DFT results

When YPd (Cmcm, orthorhombic) is calculated with r2SCAN + SOC (remark: not checked against measurements), the total Fermi surface area, summed over both spins is 24.3 Å⁻², the mean Fermi velocity v_F is 5.75 ×10⁵ m/s and the g(E_F), electronic density of states per atom at the Fermi level is 0.633 states/(eV atom).
When Mo(C6H6)2 adsorbed on a full inhibitor layer of acetic acid (bound by AcOH → C2H3O2* + ½ H2; 5.6 per nm²), less one molecule per cell, on bare (100) face of TiN (supercell area of 1.78 nm²) is calculated with rev-vdW-DF2//r2SCAN+rVV10 (remark: not checked against measurements; a structure isn't fully relaxed), the molecular adsorption energy (negative if bound) is -0.85 eV.
When antipolar o-ZrO2 (Pbca) with 12.5% of cation sites occupied by In and 12.5% by Ta (cell and ions relaxed to zero stress, single Zr24In4Ta4O64 SQS cell) is calculated with r2SCAN+rVV10, the effective coordination number of O is 3.4 and the average bond length of O is 2.134 Å.
When Lu3Ir2Ge3 (Cmcm) (r2SCAN structure, axes a < b < c) is calculated with LAK, the G/A (ballistic) across (001) is 0.256 ×10¹⁵ S/m², the G/A (ballistic) across (100) is 0.372 ×10¹⁵ S/m², the G/A (ballistic) across (010) is 0.240 ×10¹⁵ S/m², the G/A (ballistic) across (110) is 0.361 ×10¹⁵ S/m², the G/A (ballistic) across (101) is 0.367 ×10¹⁵ S/m² and the G/A (ballistic) across (011) is 0.240 ×10¹⁵ S/m².
When a surface F atom (bonded to 2 Al; 2.4 Å below the adsorbate-free surface's top heavy atom) beside reacted BCl3 (split into BCl2 (on O) and Cl (on Al)) on Al2O3 (amorphous, 7.2 surface F per nm²) (surface concentration Γ = 0.90 nm⁻²) is calculated with HSE06 ΔSCF on r2SCAN+rVV10 geometries (remark: its lab check passed, but had no case like this; one small patch, and a learned potential made the glass; the surface is metastable, as it has a lower form; other products may be lower), the F 1s core-level binding energy (CLBE, from the surface's pre-adsorption vacuum level, aligned to one measured peak) is 692.93 eV.
We ran r2SCAN+rVV10 on HfO2, polar orthorhombic phase (Pca21) (at the equilibrium lattice parameters) and found that its mean Born dynamical charge of Hf is 5.21 e and its mean Born dynamical charge of O is -2.60 e.
We ran RPBE on Au boundary self-diffusion along the Σ5 (310)[001] symmetrical tilt GB in fcc Au (remark: the same calculation in r2SCAN missed its lab check) and found that its V_Au migration barrier along [001] is 0.21 eV, its E_m of the Au self-interstitial along [001] is 0.23 eV and its E_m of the Au self-interstitial along [1-30] is 0.23 eV.
We ran r2SCAN+rVV10 on lone tungsten atom on a free-standing one-layer 1H-WS2 membrane with one missing S atom in the top face (deposited from above, final relaxed position, 80 atoms in the periodic sheet) and found that its highest occupied level relative to vacuum on the atom side is -4.95 eV and its LUMO energy relative to the vacuum level on the atom's side is -4.21 eV.
When the reaction CFO* → CF* + O* on Rh(111) is calculated with RPBE//rev-vdW-DF2, the intrinsic activation energy of the surface step, from the adsorbed reactant is 1.70 eV.
When the sublimation Ga3(C6H14Sb)3(Me)6(s) → Ga3(C6H14Sb)3(Me)6(g) (C6H14Sb has SMILES C[CH](C)[Sb-][CH](C)C) (molecular crystal, SG P21/c, 4 f.u./primitive cell) is calculated with rev-vdW-DF2 (remark: this method missed its lab check on differences between like compounds; this functional's sublimation energies depend on the pseudopotentials), the static energy of sublimation ΔE_sub, phonons and molecular vibrations excluded is 160.0 kJ/mol, the heat of sublimation at 298 K (approximated as static energy − 2RT) is 155.1 kJ/mol, the crystal dissociation energy into unrelaxed monomers is 168.2 kJ/mol and the energy change on relaxing an isolated molecule from its crystal geometry is -8.2 kJ/mol.
We ran r2SCAN+rVV10 on an isolated Rh adatom on H-terminated Ge(100)-(2×1) (one H per dimer atom) (surface reaction allowed) (remark: this method missed its lab check; it reacts with the surface, and a lower structure may well be missing) and found that its adatom adsorption energy vs. free atom, sign chosen so that positive means bound is 3.91 eV.
When a free pair of neutral fluorine and platinum atoms (lowest state found, referenced to the free atoms) is calculated with scalar-relativistic PBE0 (remark: not checked against measurements; lacks spin-orbit coupling, which matters here), the pair potential V(r) at r = 0.8 Å is 185.6 eV, the pair potential V(r) at r = 0.9 Å is 110.8 eV, the pair potential V(r) at r = 1 Å is 65.81 eV, the pair potential V(r) at r = 1.1 Å is 37.84 eV, the pair potential V(r) at r = 1.2 Å is 20.44 eV and the pair potential V(r) at r = 1.3 Å is 9.825 eV.
We ran r²SCAN on the point defect Ni_Zn in sphalerite ZnSe (total spin moment of 2 μB in the 0 charge state and 1 μB in the -1 charge state) (remark: such barriers missed their lab check, and real ones can be far lower) and found that its classical barrier for electron capture at charge state 0 (configuration-coordinate diagram) is 0.04 eV, its ΔE_b for e⁻ capture (Marcus), initial charge state 0 is 0.04 eV and its E_b (Marcus), hole capture, q = -1 is 2.25 eV.
When the recoil ejection of O(CH3) from the surface of α-cristobalite SiO2(101) with 4.9 OCH3 per nm² (kick along the outward normal to the group O(CH3) as a whole, which has 1 O-Si bond to the surface and whose O lies 1.83 Å below the highest atom, 1.63 nm² cell at 0 K) is calculated with r2SCAN molecular dynamics (remark: not checked against measurements), the outward translational energy of desorbed O(CH3) (estimated, 7.224 eV recoil) is 0.09 eV and the outward translational energy of desorbed O(CH3) (estimated, 7.881 eV recoil) is 1.11 eV.
We ran r2SCAN+rVV10 on initially unpassivated NiAl(110) with sulfur adsorbed to an areal density of 8.7 atoms/nm² (cell area 0.92 nm²) (remark: a rebuilt layer, which a real surface needn't reach) and found that its ⟨q_Bader⟩ before modification, surface Al sites taking up 1 added S is 1.51 e, its mean net atomic charge (Bader) after modification, surface Al with 1 added S neighbors is 1.97 e, its average backbond length to Ni before the modification for surface Al bound to 1 of the added S (intact backbonds only) is 2.510 Å and its ⟨d(Al–Ni)⟩ of the intact back bonds after modification for surface Al bonded to 1 of the added S atoms is 2.487 Å.
We ran r²SCAN on a hydroxyl's H at interstitial H (charge -1; with two electrons trapped on metals) in low-density a-InGaZnO4 (ρ = 4.75 g/cm³) (remark: such values missed their lab check, which had only other elements; a learned potential made the glass; some sites may ionize in a larger cell; some sites include a lasting rearrangement of the glass; most sites are probably less stable than at charge +1) and found that its mean magnitude of the ²H quadrupolar coupling constant C_Q over 32 sites is 0.255 MHz, its smallest absolute ²H quadrupole coupling constant C_Q among 32 sites is 0.161 MHz, its magnitude of the ²H NQCC C_Q, highest of 32 sites is 0.319 MHz, its site-to-site variation in the absolute ²H quadrupole coupling constant C_Q (1σ, 32 sites) is 0.048 MHz, its arithmetic mean of the ²H C_Q magnitudes at the 4 sites where the O carrying the H is bound to 2 In and 1 Zn is 0.291 MHz and its arithmetic mean of the ²H C_Q magnitudes at the 6 sites where the O carrying the H is bound to 1 In and 1 Ga is 0.221 MHz.
We ran r²SCAN on Ti substituting for Si at the coincidence interface of C54 TiSi2(001) with Ru(0001) (substituting on the most compressed Si site, one antisite atom per 0.79 nm², matched at 1:3 surface cells, rotated by 29.9°, Ru strained by 2% and 1.4%, with a the shortest axis and c the longest) (remark: not checked against measurements; an idealized interface, with no sites tried inside the Ru) and found that its E_seg relative to a substitutional site in bulk TiSi2 (negative if bound) is -0.76 eV.
When a surface O atom (bonded to 3 Ir, and to Si of the adsorbate; 0.2 Å above the adsorbate-free surface's top heavy atom) beside intact adsorbed SiH2I2 on p(2×2)-O/Ir(111) (0.25 ML, fcc hollow) (surface concentration Γ = 0.98 nm⁻²) is calculated with RPBE ΔSCF on r2SCAN+rVV10 geometries (remark: its lab check passed, but had no case like this; at best metastable, as a reacted form is lower), the O 1s XPS peak position on a Fermi-referenced binding-energy scale calibrated with one measured line is 530.68 eV.
We ran GGA-PBEsol on monoclinic (P21/c) HfO2 with Y on 12.5% of the cation sites and compensating vacancies on 3.12% of the O sites, with the dopants filling adjacent cation planes in turn, normal to the polar phase's a axis (Hf28Y4O62 supercell, zero stress) (remark: not checked against measurements) and found that its relative energy (polar Pca2_1 phase = 0) is -38.6 meV per formula unit.
We ran r2SCAN+rVV10 on polar orthorhombic (Pca21) HfO2 with Sn on 6.25% of the cation sites (stress-free, one quasi-random Hf30Sn2O64 cell) and found that its mean Born dynamical charge of Sn is 4.55 e, its mean Born dynamical charge of Hf is 5.19 e and its mean Born dynamical charge of O is -2.58 e.
When a vacant O site with NH introduced, near the interface of amorphous Al2O3 on amorphous InGa3Zn2O8 (0.7 angstroms inside the Al2O3 (amorphous) from interface 1) is calculated with HSE (remark: one site in one model; this method missed its lab check), the A_iso(14N) of the atom with the highest spin population, q = +1 is 28.4 MHz.
We ran r²SCAN on an O atom (bonded to 3 In and 1 Ga at 2.00 to 2.46 Å) in amorphous phase of In-Ga-Zn-O with 2:2:1 cation stoichiometry (quenched structure 2, no defects) (remark: such values missed their lab check; a learned potential made the glass) and found that its NQCC C_Q for ¹⁷O is 3.02 MHz and its asymmetry η_Q of the quadrupole coupling tensor is 0.37.
We ran PBEsol ΔSCF on r2SCAN+rVV10 geometries on a C atom (bonded to 2 O and C, and to Si of the surface) of intact adsorbed CF3COOH on bare, unpassivated NiSi(010) (space group No. 62, Pnma setting, b shortest) (surface concentration Γ = 0.89 nm⁻²) (remark: its lab check passed, but had no case like this; the thin slab distorts; the surface is metastable, as it has a lower form; at best metastable, as a reacted form is lower) and found that its C 1s XPS peak position on a Fermi-referenced binding-energy scale calibrated with one measured line is 287.32 eV.
We ran r2SCAN + T-matrix and Boltzmann transport on the point defect C_O in tetragonal rutile SnO2 (q = +4, C relaxed into a vacancy–C_i-like complex, phonon–electron scattering omitted, n_def = 1 × 10^20 cm^-3, directional avg.) (remark: this method missed its lab check on dopants that give free carriers; the defect's scattering is probably a little low) and found that its κ_lat at 300 K with the defect modeled as a pure force-constant perturbation is 18.6 W/(m·K).
When the point defect S_O in polar orthorhombic ZrO2 (Wyckoff 4a site, coordinated by 3 Zr and 1 O, mean neighbour distance 2.23 Å) is calculated with HSE (remark: this charge state isn't settled), the minimum S–O interatomic distance in charge state +4 is 1.57 Å, the off-centre displacement of the S atom at charge +4 is 1.22 Å, the minimum S–O interatomic distance in charge state +2 is 1.67 Å, the off-centre displacement of the S atom at charge +2 is 0.26 Å, the minimum S–Zr interatomic distance in charge state 0 is 2.36 Å and the off-centre displacement of the S atom at charge 0 is 0.45 Å.
When the elementary step C2H2* + * → CHC* + H* on Ni(111) is calculated with optB88-vdW//rev-vdW-DF2 (remark: not checked against measurements), the ΔE of reaction with adsorbates at infinite separation is 0.34 eV.
When GaN (wurtzite), Ca content 16.7% and Nb content 8.33% of cation sites (cell and ions relaxed to zero stress, single Ga36Ca8Nb4N48 SQS cell) is calculated with r²SCAN (remark: not checked against measurements), the ε_11^S (static, ⊥ c) is 11.46 and the static dielectric constant along c at fixed strain is 13.03.
When a short-circuited Cr(110)/wurtzite AlN(0001)/Cr(110) capacitor (8 cation planes thick, bcc Cr strained to fit the film, abrupt single-domain model, planes counted from the interface that the polarization points away from) is calculated with r2SCAN+rVV10 (remark: not checked against measurements), the PDOS of cation plane 1 at the Fermi level is 0.013 per eV per cation, the PDOS of cation plane 2 at the Fermi level is 0.00093 per eV per cation, the PDOS of cation plane 3 at the Fermi level is 9.8e-05 per eV per cation, the PDOS of cation plane 4 at the Fermi level is 1.8e-05 per eV per cation, the PDOS of cation plane 5 at the Fermi level is 8.1e-05 per eV per cation and the PDOS of cation plane 6 at the Fermi level is 0.00069 per eV per cation.
We ran r²SCAN on Nb2Be17 (R-3m, rhombohedral) and found that its hexagonal lattice constant a is 7.370 Å and its cell dimension c referred to hexagonal axes is 10.724 Å.
When wurtzite GaN with Ti on 12.5% of the cation sites and compensating vacancies on 4.17% of the cation sites (stress-free, one quasi-random Ga40Ti6N48 cell, uniform polarization reversal through the layered hexagonal structure) is calculated with HSE06 on r2SCAN+rVV10 geometries, the computed band gap (at the transition state) is 2.69 eV.
When the reaction Ru(acac)3* + H* → Ru(acac)2* + Hacac* on Ru(0001) (Hacac: acetylacetone (enol), acac: acetylacetonate) is calculated with r2SCAN+rVV10//rev-vdW-DF2 (remark: the same calculation in rev-vdW-DF2 missed its lab check; an adsorbed state has a lower form, perhaps behind a barrier; only an estimate, as no saddle converged), the activation barrier with respect to the separately adsorbed reactants is 1.02 eV.
We ran HSE06 on r2SCAN geometries on an O atom (bonded to 1 In and 3 Zn; 3.51 Å from the defect) at interstitial H (charge -1; as a hydroxyl; nearest metals Zn at 2.3 Å, In at 2.5 Å, In at 2.6 Å, In at 2.8 Å and In at 2.8 Å) in amorphous indium zinc oxide with an atomic In:Zn ratio of 1:1 (remark: such values missed their lab check; a learned potential made the glass; metals trap two of the electrons, and in HSE06 such forms are almost never as stable as charge +1; includes a lasting rearrangement of the glass) and found that its NQCC C_Q for ¹⁷O is 2.20 MHz.